Rb2KCrI6 [R-3] / r2SCAN+U+rVV10 / electron effective mass 1.80 electron masses
Zr2Ni2Cu [P4/mbm] / r²SCAN / nearest neighbours (Ni–Ni) 2.45 Å / nearest neighbours (Zr–Ni) 2.54 Å / nearest neighbours (Ni–Cu) 2.71 Å
HgGeAsBr [P3m1] / r2SCAN+rVV10 / electron effective mass 0.35 electron masses
Na5InCl6 [C2/m] / r2SCAN+rVV10 shifted to the HSE06 gap / onset of direct absorption at 1 per μm 4.25 eV / calculated onset above band gap 0.02 eV / onset of direct absorption at 10 per μm 4.62 eV / direct absorption at 589 nm 0.00 per μm / efficiency of an ideal solar cell 0.5 μm thick by direct absorption 0.0 %
CaRhIr2B2 [Cmmm] / r²SCAN / resistivity times mean free path along worst axis 23.2 ×10⁻¹⁶ Ω m²
NH4BAsO4F [Cc] / r2SCAN+rVV10 shifted to the HSE06 gap / onset of direct absorption at 1 per μm 7.15 eV / calculated onset above band gap 0.28 eV / onset of direct absorption at 10 per μm 7.67 eV / direct absorption at 589 nm 0.00 per μm / efficiency of an ideal solar cell 0.5 μm thick by direct absorption 0.0 %
HfMnGe [I4/mmm] / r²SCAN / permittivity at 633 nm (ε1) 4.3 / permittivity at 633 nm (ε2) 15
CaHfZrIr2 [I-4m2] / r²SCAN / quadrupole coupling size (Hf) 1294 MHz / highest NQR line (Hf) 277 MHz / field gradient Vzz (Zr) 7.58 ×10²¹ V/m² / field gradient's asymmetry (Zr) 0.00 / quadrupole coupling size (Zr) 32.3 MHz / highest NQR line (Zr) 9.68 MHz